[LDA] rutile TiO2 with 2 Ti replaced by Ge in a supercell of 8 formula units, one quasi-random cell, stress-free (remark: not checked against measurements): energy above the phase-separated mixture of 0.75 rutile TiO2 and 0.25 rutile GeO2 = 62.9 meV per formula unit